BaMgAg in P4/nmm; DFT (PBEsol); elastic stiffness constant C44: 10.92 GPa; Drude plasma energy ħω_p averaged over directions: 3.983 eV; Drude ħω_p (ab-plane component): 4.551 eV; Drude plasma energy ħω_p along the c axis: 2.482 eV; orientationally averaged ρλ figure of merit: 16.06 10⁻¹⁶ Ω m²; ρ0λ within the basal plane: 12.67 10⁻¹⁶ Ω m²